First-principles data

With r2SCAN+rVV10//rev-vdW-DF2, we obtain for the reaction Ti(HBr)N* → TiN* + HBr* on N/Ti-terminated TiN(100) (remark: the same calculation in rev-vdW-DF2 missed its lab check; freeing the products takes more than this barrier; only an estimate, as no saddle converged; a reactant or product has no intact minimum) an activation barrier relative to the adsorbed reactant of 0.20 eV.